Computed values

Compound & Space group & System & Theory & Remark & Result & observed \\
\hline
Fe4Ni & - & (100) film, about 12 Å thick ({211} on the underlying cubic axes) & r2SCAN & - & DOS near EF (about ±0.2 eV) 0.602 states/eV per atom; electron spin polarization in an energy window around EF -56.46 %; maximum atom-resolved spin moment 3.012 μB & - \\
(1 0 0) In2AlAs3 surface & Imm2 & 4.2 Å thick & PBEsol & - & ionisation energy 5.28 eV & - \\
VTa2NbC4 & Pmm2 & neutral Nb_C (site 4 of 4), periodic cell with 32 atoms & rev-vdW-DF2 & - & DOS near EF (about ±0.4 eV) 0.396 states/eV per atom & - \\
CuPt & P4/mmm & (110) surface, 3.9 Å film & PET-OMat-S (machine-learned potential) & - & E_surf 1.82 J m⁻² & - \\
InAl4GaN6 & Cm & - & MACE-MPA-0 (machine-learned potential) & - & speed of sound (longitudinal, polycrystalline) 8.257 km/s; polycrystalline transverse sound velocity 4.694 km/s; θD from elastic constants 685.8 K & - \\
PdAs2 & Pa-3 & P substituting for As, 1 in 16 & PBE & - & substitution energy 0.00 eV & - \\
YRu2Si2 & I4/mmm & Hf_Y, substitution level 1/5 & r2SCAN & - & DOS near EF (about ±0.4 eV) 0.443 states/eV per atom & - \\
TiIrSi2 & P2_1/m & - & r2SCAN+rVV10 & doubtful: it includes the strain energy of another functional's geometry & heat of formation -0.64 eV atom⁻¹ & - \\
(1 1 0) L10 PdNi surface & - & 5.6 Å thick & r2SCAN & doubtful: it includes the strain energy of another functional's geometry & E_surf 1.93 J m⁻² & - \\
BN & P-6m2 & sheet, 3 layers & rev-vdW-DF2 & - & energy of cleavage 0.38 J m⁻² & - \\
cubic Laves phase YRh2 & - & - & LDA & - & DOS near EF (about ±0.4 eV) 0.722 states/eV per atom & - \\
BaTaSbO6 & P312 & - & SevenNet-0 (machine-learned potential) & - & Voigt–Reuss–Hill shear modulus 35.03 GPa; Hill-averaged Young's modulus 91.82 GPa; elastic stiffness coefficient c11 179.2 GPa; elastic stiffness coefficient c12 88.12 GPa; elastic stiffness coefficient c13 45.76 GPa; elastic stiffness coefficient c33 84.41 GPa & - \\
Janus PtSSe & P3m1 & - & PBE & doubtful & DOS near EF (about ±0.2 eV) 0.140 states/eV per atom & - \\
Sn2GeSi & Cm & - & PBEsol & - & softest optical mode frequency at q = 0 (negative if unstable) 39.24 cm-1 & - \\
Cs3RbAu4 & Im-3m & - & r2SCAN & - & me* 0.27 m_e & - \\
Ta2MoC3 & C2/m & - & r2SCAN & - & avg. distance from Mo to its 6 NNs 2.226 Å & - \\
HfZrN2 & P-1 & Pb_Zr, substitution level 1/8 & r2SCAN & - & substitution energy 6.83 eV & - \\
TiPd2Ag & Pmmn & - & PBE & without LO-TO splitting & highest Γ-point phonon frequency 216 cm-1 & - \\
(0 1 0) Ag4SeTe surface & Pc & 8.7 Å thick & PBEsol+D3(BJ) & - & calculated VBM–CBM gap 0.57 eV & - \\
(0 1 0) Cs2KRbS6 surface & Cm & 11.4 Å thick & LDA & - & CBM depth below vacuum 3.34 eV & - \\
CdPtF6 & R-3 & Au substituting for Cd, 1 in 4 & PBEsol & - & cell parameter a 5.159 Å; length of lattice vector c 14.58 Å; relative change in volume per atom 0.043 % & - \\
ErTlSeTe & R3m & - & HSE06 & - & maximum atom-resolved spin moment 2.639 μB & - \\
In3PAs2 & I-4m2 & neutral As_i, 30-atom supercell at -1.5% (001) epitaxial strain & revPBE & doubtful: the moment doesn't fit the electron count, so bands are partly filled on this k-mesh & net spin magnetisation per cell 0.855 μB; maximum atom-resolved spin moment 0.336 μB & - \\
Sb4Se3Te3 & Pm & sheet, 2 layers & PBE+D3(BJ) & doubtful & ionisation energy 5.19 eV & - \\
Ta4NbVN6 & P-6 & - & r2SCAN & - & DOS near EF (about ±0.4 eV) 0.174 states/eV per atom; energy of mixing ΔE_mix (reference states: Ta2VN3 and Ta2NbN3, both in space group P-6) -1.349 meV per atom & - \\
(1 0 0) α-KHF2 surface & I4/mcm & 5.5 Å thick & r2SCAN & - & E_surf 0.28 J m⁻² & - \\
Zn2SSe & P-4m2 & neutral Zn vacancy, 32-atom cell, from the pure elements & revTPSS & doubtful: it includes the strain energy of another functional's geometry & E_form 3.49 eV & - \\
(0 0 1) TaNbW2 surface & C2/c & 4.6 Å thick & PBE & - & average nearest-neighbor distance 2.608 Å; film thickness (nucleus to nucleus) 2.263 Å; minimum interatomic distance 2.552 Å & - \\
Li2ScSbS4 & C2/m & - & vdW-DF & - & calculated VBM–CBM gap 1.39 eV & - \\
BiP & R3m & (11-20) surface, 10.2 Å film & PBEsol & - & ionisation energy 4.53 eV & - \\
SbSeBr & Pnma & neutral Br_Se, periodic cell with 24 atoms & PBE+D3(BJ) & - & calculated max. energy gap near EF 1.185 eV; calculated electronic gap between occupied and empty levels 0.000 eV & undoped SbSeBr (SbSI type, Pnma): band gap 1.84 eV \\
Ti2CN & Cmmm & (010) surface, 10.6 Å film & r2SCAN & - & DOS near EF (about ±0.2 eV) 0.325 states/eV per atom & - \\